MgFeOF₃ (Cc)
functional: r2SCAN+U
D_calc: 3.83 g/cm^3
formation energy ΔE_cp relative to the most competing phases: 55 meV per atom